Simulation summary

NaLiTaNbO6 (R3) (+2% biaxial strain in the (10-10) plane, other dimensions held) was studied in DFT (PBE), where its E_strain equals 6.073 meV atom⁻¹ and its direction-averaged in-plane stress σip (positive for tension) equals 4.235 GPa. SnSi₂CGe₂ (Cm, No. 8) (-1.2% (001) biaxial strain) was studied in DFT (r2SCAN), where its E_strain equals 3.174 meV atom⁻¹ and its direction-averaged in-plane stress σip (positive for tension) equals -2.119 GPa. Within DFT (PBEsol), Ce3ZrO8 (C2/c) (+3.6% biaxial strain in the (010) plane) is found to have a maximum first-shell O–neighbour separation r_max of 2.841 Å and a strain along the (010) plane normal of -1.652 %. ordered In₀.₅Al₀.₅Sb (P3m1, No. 156) was studied in PET-OMat-S (machine-learned potential), where its GH equals 21.80 GPa, its Young's modulus (Voigt–Reuss–Hill average) equals 55.86 GPa, its elastic stiffness coefficient c11 equals 72.99 GPa, its elastic stiffness coefficient c12 equals 30.44 GPa, its elastic stiffness coefficient c13 equals 22.06 GPa and its elastic stiffness coefficient c33 equals 87.36 GPa.